Calculated properties

Within WC, CuAu-type In0.5Ga0.5P (remark: doubtful: it includes the strain energy of another functional's geometry) is found to have an energy of mixing from GaP and InP in the F-43m structure of 24.02 meV/atom.